Simulation summary

Compound, Case, Functional, Remark, Result
Cl-terminated Si(001)-(2×1) under +3.0% in-plane strain, "reaction SiH4(g) + Cl* → H* + SiH3Cl(g) (exchange with a surface group; the two bonds swap partners) at a surface Si atom, 2.51 nm² cell", r²SCAN+rVV10, -, ΔZPE‡ (transition state minus adsorbed state) 0.01 eV; zero-point energy correction to the transition-state energy relative to the separated reactants 0.03 eV; ZPE shift of the initial-state adsorption energy (before reaction) 0.02 eV; difference in zero-point energy between the separated products and the separated reactants (products minus reactants) 0.03 eV
hydroxylated α-cristobalite SiO₂(101) with 4.9 single silanols per nm², "reaction O-MoCl4* + MeOH → O-MoCl3(OMe)* + HCl (co-reactant's ligand exchange; following O-H* + MoCl5 → O-MoCl4* + HCl; the grafted Mo is bonded to one O of the surface), 1.63 nm² cell", r²SCAN+rVV10, the saddle may be that of another motion, ΔZPE‡ (transition state minus adsorbed state) -0.11 eV; zero-point energy correction to the transition-state energy relative to the separated reactants -0.01 eV
"otherwise clean Si0.5Ge0.5(001)-2×1, strained to the lattice of Si (−2.0%)", "reaction SiCl2* → SiCl* + Cl* (decomposition of an adsorbed fragment; the group's Cl moves to a surface Si atom that is two bonds from its site) bridging the two atoms of one dimer (Si and Si), 2.36 nm² cell", r²SCAN+rVV10, one random arrangement of the alloy, ZPE contribution to the activation energy -0.02 eV; difference in zero-point energy between products and reactants (products minus reactants) -0.01 eV